Within r²SCAN, the YPdGe2 (001) surface (space group Cmcm) (6.4 Å thick film) is found to have a nearest-neighbor distance averaged over all atoms of 2.627 Å, a vertical distance between the film's topmost and bottommost nuclei of 4.467 Å and a separation of the closest pair of atoms of 2.466 Å. the Ca3TaN3 (001) surface (space group Cmcm) (5.1 Å thick film) was studied in HISS, where its calculated direct gap Eg,dir equals 1.725 eV. Within r2SCAN+rVV10, the (10-10) surface of CaZnIn (space group P-62m) (18.8 Å film) is found to have an electron work function of 3.08 eV. A neutral Zn vacancy (site 2 of 3) in MgHgZn3Te5 (space group Cm) (30-atom cell, from the pure elements) was studied in r2SCAN+D4 (remark: doubtful), where its defect formation enthalpy ΔHf equals 2.68 eV. Within GGA-PBEsol, As on the Te site (AsTe) (site 3 of 8) in ordered Cd0.875Zn0.125Te (space group P3m1) (sublattice concentration 1/24) is found to have a ΔE_sub of 1.42 eV. Within BLYP, TaNbSn (space group I4mm) is found to have a density of electronic states g(E) within roughly 0.4 eV on either side of the Fermi level of 0.523 states/eV per atom. Within HISS+SOC, the (11-20) surface of MgAuP (space group P3m1) (8.2 Å film) is found to have a calculated direct gap Eg,dir of 1.060 eV. A neutral Sb vacancy defect (VSb) in ordered In0.75Ga0.25As0.75Sb0.25 (space group Pmm2) (supercell size: 32 atoms) was studied in r²SCAN, where its calculated E_LUMO − E_HOMO equals 0.015 eV. MgSc5CuNi5 (space group Cm) was studied in r2SCAN+rVV10, where its density of electronic states g(E) within roughly 0.4 eV on either side of the Fermi level equals 0.622 states/eV per atom. Ge on the As site (GeAs) in La2AsSe (space group Pmmn) (sublattice concentration 1/8) was studied in r²SCAN, where its density of electronic states g(E) within roughly 0.4 eV on either side of the Fermi level equals 0.368 states/eV per atom. Within GGA-PBEsol, Mg5ZnO6 (space group R3) is found to have a calculated largest gap near EF of 2.782 eV and a calculated E_LUMO − E_HOMO of 2.782 eV. The (001) surface of TiIrGe (space group Pnma) (14.7 Å film) was studied in r²SCAN, where its density of electronic states g(E) within roughly 0.2 eV on either side of the Fermi level equals 0.651 states/eV per atom. Within LDA, Co2Ni3Pd3 (space group P2/m) (remark: doubtful: it includes the strain energy of another functional's geometry) is found to have an enthalpy of mixing ΔH_mix from the R-3m end members CoNi3 and CoPd3 of 40.58 meV atom⁻¹. Within r²SCAN, In2Ga3AlP6 (space group Pm) is found to have a lattice parameter a of 6.875 Å, a b lattice parameter of 3.958 Å and a c-axis length of 9.720 Å. Within PBEsol+DMFT, a neutral Pd vacancy in CrPt4PdP (space group P4/mmm) (28-atom cell) is found to have a largest lasting magnetic moment of any d shell in the paramagnetic regime of 3.790 μB and a largest unscreened (instantaneous) d-shell local moment of 3.973 μB. Neutral antisite Nb on the vanadium sublattice (Nb(V)) in NbV2 (space group Fd-3m) (supercell size: 24 atoms) was studied in rev-vdW-DF2, where its density of electronic states g(E) within roughly 0.4 eV on either side of the Fermi level equals 1.160 states/eV per atom. Mg4ZnSe5 (space group I-4m2) was studied in HSE06, where its formation enthalpy equals -1.30 eV/atom. Ga substituting for Al (next to 12 Al) in Cu2Al5 (space group R-3m) (1 in 35) was studied in GGA-PBEsol, where its ΔE_sub equals 0.06 eV. Within r²SCAN, the LaIr2Ge2 (100) surface (space group P4/nmm) (8.5 Å thick film) is found to have an electron work function of 4.01 eV. Within r²SCAN, Sn substituting for Bi in Y2BiO2 (space group I4/mmm) (1 in 5) is found to have a ΔE_sub of 0.63 eV. Neutral antisite Sn on the Au sublattice (SnAu) in CuAuSn (space group F-43m) (pure-element reservoirs, 24-atom supercell) was studied in HSE06 (remark: doubtful: it includes the strain energy of another functional's geometry), where its defect formation enthalpy ΔHf equals 0.12 eV. Within rMS-RPBEl, VPt4Pd2 (space group C2/m) is found to have a density of electronic states g(E) within roughly 0.2 eV on either side of the Fermi level of 0.967 states/eV per atom. Within r²SCAN, the (001) surface of Ni8Ga2Sb (space group C2/m) (10.9 Å film) is found to have a surface energy per unit area of 2.10 J m⁻². Within GGA-PBEsol, a neutral Zn vacancy defect (VZn) (site 2 of 3) in MgCd2Zn3Te6 (space group Pmm2) (pure-element reservoirs, 24-atom supercell) is found to have a defect formation enthalpy ΔHf of 2.38 eV. Within HSE06, a neutral Sc vacancy (13-fold site) in Sc3Ge2 (space group R-3) (30-atom cell, Sc-rich) (remark: doubtful: it includes the strain energy of another functional's geometry) is found to have a defect formation enthalpy ΔHf of 2.48 eV. Within GGA-PBEsol, the Ti7Cr6 (10-11) surface (space group R-3m) (4.1 Å thick film) is found to have a surface energy per unit area of 2.69 J m⁻². A neutral U vacancy in UMnO4 (space group Imma) (24-atom cell) was studied in r²SCAN, where its calculated E_LUMO − E_HOMO equals 0.092 eV. Within PET-MAD-S 1.6 (machine-learned potential), the In6Al7 (10-11) surface (space group R-3m) (14.3 Å thick film) is found to have a surface energy per unit area of 0.60 J m⁻². Sc4RhInGa2 (space group R-3m) was studied in GGA-PBEsol, where its density of electronic states g(E) within roughly 0.2 eV on either side of the Fermi level equals 0.521 states/eV per atom. the Ta4Au (001) surface (space group Fmmm) (11.3 Å thick film) was studied in GGA-PBEsol, where its surface energy per unit area equals 2.55 J m⁻². The (11-20) surface of BaGeAs (space group P-6m2) (18.3 Å film) was studied in r2SCAN-L, where its density of electronic states g(E) within roughly 0.2 eV on either side of the Fermi level equals 0.262 states/eV per atom. A sheet of NiC4N2H8O4 (space group C2/m) (2 layers) was studied in HSEsol, where its IP equals 6.47 eV.